Computed values

When ZrMoAl6 [P4/mmm] is calculated with r²SCAN, the mean atomic volume is 16.0 Å³/atom.
We ran r²SCAN on Si2BP [I-42d] and found that its computed direct band gap is 0.56 eV.
When Sc5Bi2 [Cmcm] is calculated with r2SCAN+rVV10, the formation energy from the elements is -0.56 eV atom⁻¹.
We ran Boltzmann equation in r2SCAN+U+rVV10, with Mg's mass set to 58.7 on alpha-magnesium sulphate (temperature: 300, mass of: Mg, mass: 58.7) and found that its lattice thermal conductivity along the most conductive direction at room temperature from the Boltzmann transport equation (r2SCAN+U, atomic mass of one element changed) is 10.50 W/(m K), its lattice thermal conductivity along the least conductive direction at room temperature (BTE, r2SCAN+U, atomic mass of one element modified) is 6.76 W/(m K), its r²SCAN+U Boltzmann-transport phonon thermal conductivity anisotropy factor (maximum/minimum) at room temperature with one element's atomic mass altered is 1.55, its average κL without isotope scattering at room temperature (r2SCAN+U BTE, one element's mass changed) is 8.28 W/(m K), its mean phonon Γ/ω at room temperature (r2SCAN+U BTE, atomic mass of one species altered) is 1.47 % and its interband tunnelling share of the lattice thermal conductivity at room temperature (Boltzmann equation, r²SCAN+U, modified mass for one element) is 3.22 %.
When AgCd2InS4 [Cm] is calculated with r2SCAN+rVV10, the maximum directional lattice thermal conductivity at room temperature from the Boltzmann transport equation with r2SCAN is 1.50 W/(m K).
We ran r²SCAN on the β-magnesium arsenide(10-11) surface and found that its IP is 3.96 eV.
We ran r²SCAN on the (101) surface of Ag2MgGeS4 [I-4] and found that its E_surf is 0.46 J m-2.
We ran r²SCAN on BaLa2PdO5 [P4/mbm] and found that its computed bandgap energy is 2.79 eV.
When BaPd2Cd [Pmmn] is calculated with r2SCAN+rVV10, the unscreened plasma frequency along a is 5.31 eV, the plasma frequency ωp along b is 3.80 eV, the plasma frequency for light polarized along c is 2.33 eV and the intraband plasma frequency maximised over crystal directions is 5.31 eV.
We ran HSE06 on Ca2NdNbO6 [Pc] (remark: 4f levels left out) and found that its computed bandgap energy is 5.26 eV.
We ran r2SCAN, of the electrons alone, at long wavelengths on La10Bi8O27 [P1] and found that its n_max − n_min is 0.106 and its refractive index (RI) is 2.128.
We ran r²SCAN on Cd2SnSiAs4 [I-4] and found that its mean atomic volume is 26.1 Å³/atom.